First-principles data

Task: estimate the hybrid DFT (HSE06) result for an Au_i center in m-hafnium oxide (total spin moment of 0 μB in the +3 charge state and 1 μB in the +2 charge state) (remark: one charge is never the lowest (negative U); the host also self-traps holes; such energies were too low in their lab check).
Answer: vertical photoluminescence energy for hole capture at charge +2 0.87 eV and vertical optical ionization energy, hole to the valence band, initial charge state +3 3.59 eV